compound; space group; case; functional; remark; result
one K atom on substrate-free monolayer 1H-WSe2 with a W-centred vacancy including three of its first-shell Se atoms (cut from the top face); -; at the site where it settles coming from above; r²SCAN+rVV10; -; "Bader charge of K 0.87 e; Hirshfeld moment of K 0.01 μB; net spin moment 1 μB; shortest K-Se distance 3.36 Å; shortest K-W distance 3.70 Å"
single potassium adatom on suspended monolayer InSe without defects; -; relaxed adsorption geometry; r²SCAN+rVV10; -; "Bader charge of K 0.88 e; shortest K-Se distance 3.24 Å"
extra K atom in organosilicate glass (SiCOH) with one methyl group to three Si; -; charge state +1, averaged over cells; r²SCAN; the glass is a bond-switching model; "Bader charge of K (at the transition state of migration) 0.91 e; net spin moment (at the transition state of migration) 0 μB; distance from K to its nearest atom (at the transition state of migration) 2.58 Å; strain energy of the glass (at the transition state of migration) 0.38 eV"
an extra K atom in amorphous Si2N2O; -; charge +1, mean over cells; r²SCAN; a learned potential made the glass; "Bader charge of K (at the transition state of migration) 0.76 e; net spin moment (at the transition state of migration) 0 μB; distance from K to its nearest atom (at the transition state of migration) 2.19 Å; strain energy of the glass (at the transition state of migration) 2.66 eV"
single K atom on freestanding monolayer 1H-TaS2 with a V_Ta defect; -; relaxed adsorption geometry; rev-vdW-DF2; -; "Bader charge of K 0.87 e; Hirshfeld moment of K 0.00 μB; net spin moment 0 μB; shortest K-S distance 3.04 Å"
K interstitial in a-AlN; -; total cell charge +1, mean over cells of the lowest-energy site; r²SCAN; a learned potential made the glass; "Bader charge of K 0.73 e; net spin moment 0 μB"
K/1H-MoTe2 monolayer with one upper-face Te monovacancy (one K atom, no substrate); -; at the site where it settles coming from above; r²SCAN+rVV10; -; "Bader charge of K 0.84 e; Hirshfeld moment of K 0.01 μB; net spin moment 1 μB; shortest K-Te distance 3.67 Å; shortest K-Mo distance 3.78 Å"
isolated K atom on a suspended pristine 1T-ZrS2 monolayer; -; relaxed adsorption geometry; r²SCAN+rVV10; -; "Bader charge of K 0.90 e; shortest K-S distance 3.08 Å"
an extra K atom in organosilicate glass (SiCOH) with CH2 as a quarter of its bridges; -; charge +1, mean over cells; r²SCAN; the glass is a bond-switching model; "Bader charge of K (at the start of migration) 0.90 e; net spin moment (at the start of migration) 0 μB; distance from K to its nearest atom (at the start of migration) 2.63 Å; strain energy of the glass (at the start of migration) 0.28 eV"
an extra K atom in amorphous InGaZnO4; -; charge +1, mean over cells; r²SCAN; a learned potential made the glass; "Bader charge of K (at the transition state of migration) 0.79 e; net spin moment (at the transition state of migration) 0 μB; distance from K to its nearest atom (at the transition state of migration) 2.37 Å; strain energy of the glass (at the transition state of migration) 2.85 eV"
Si; Fd-3m; interstitial K at the intrinsic stacking fault on (111), charge +1; r²SCAN (VASP); -; "Bader charge of K (on the lowest site in the fault) 0.6 e; shortest K-Si distance (on the lowest site in the fault) 2.696 Å; Bader charge of K (far from the fault) 0.5 e; shortest K-Si distance (far from the fault) 2.586 Å"
single K atom on free-standing ML 1H-MoSe2 with a pair of nearest-neighbour vacant Se columns; -; relaxed adsorption geometry; r²SCAN+rVV10; -; "Bader charge of K 0.88 e; Hirshfeld moment of K 0.00 μB; net spin moment 1 μB; shortest K-Se distance 3.18 Å; shortest K-Mo distance 3.76 Å"
single K atom on suspended graphene with one C vacancy and N substituted at all 3 rim sites; -; relaxed adsorption geometry; r²SCAN+rVV10; -; "Bader charge of K 0.88 e; Hirshfeld moment of K 0.00 μB; net spin moment 0 μB; shortest K-N distance 2.58 Å"
interstitial K in PSG, P/Si = 0.125; -; charge state +1, averaged over cells; r²SCAN; the glass is a bond-switching model; "Bader charge of K (at the start of migration) 0.91 e; net spin moment (at the start of migration) 0 μB; distance from K to its nearest atom (at the start of migration) 2.60 Å; strain energy of the glass (at the start of migration) 0.36 eV"
an extra K atom in organosilicate glass (SiCOH) with one methyl group to each Si; -; charge +1, mean over cells; r²SCAN; the glass is a bond-switching model; "Bader charge of K (at the transition state of migration) 0.90 e; net spin moment (at the transition state of migration) 0 μB; distance from K to its nearest atom (at the transition state of migration) 2.49 Å; strain energy of the glass (at the transition state of migration) 0.60 eV"
one K atom on free-standing monolayer 1H-MoS2 with one Mo vacancy; -; where it lands; r²SCAN+rVV10; -; "Bader charge of K 0.90 e; Hirshfeld moment of K 0.00 μB; net spin moment 1 μB; shortest K-S distance 3.05 Å"